Fe6Pd12Cu (R-3) was studied in r2SCAN, where its formation energy equals -0.1 eV/atom.
Within r2SCAN, Y2Ir4CuGe3 (P-4m2) is found to have a permittivity at 633 nm (ε1) of -3.2 and a permittivity at 633 nm (ε2) of 24.
Zr2Au3Al2 (C2/m) was studied in r2SCAN, where its bulk modulus equals 141 GPa.
Within r2SCAN, Ni2Rh2GeSi (P4mm) is found to have a quadrupole coupling size (Ge) of 19.6 MHz, a highest NQR line (Ge) of 3.27 MHz, a field gradient Vzz (Si) of -2.14 ×10²¹ V/m² and a field gradient's asymmetry (Si) of 0.00.